formula & space group & system & theory & E$_{surf}$ [J/m2] \\
\hline
V20RuSi4C7 & Cmm2 & (201) surface & r2SCAN & 2.5 \\